GaAs, pair made of a beryllium dopant on a gallium site and an arsenic-on-gallium antisite, charge 0, spin 1/2, about Cs symmetry, nucleus: As with 3 Ga at 2.48 to 2.49 Å and 1 As at 2.52 Å, 4.13 Å from the atom with the most spin, mean of 2 alike | r2SCAN on HSE06 geometries | quadrupole coupling eQVzz/h of ⁷⁵As 126 MHz | net spin on the atom (in its Voronoi cell) 0.135 electrons